Simulation summary

Within r2SCAN+rVV10, Fe1 Ni1 Rb2 Se4 (Fddd) is found to have an E_f of -0.81 eV atom⁻¹. K3 Sc2 Te6 U1 (C2/m) was studied in r2SCAN+rVV10, where its E_f equals -1.40 eV atom⁻¹. Mg3ZrPd4 (P4/mmm) was studied in r2SCAN meta-GGA, where its E_f equals -0.69 eV atom⁻¹. EuAlF5 (Immm) was studied in r2SCAN meta-GGA, where its E_f equals -3.92 eV atom⁻¹.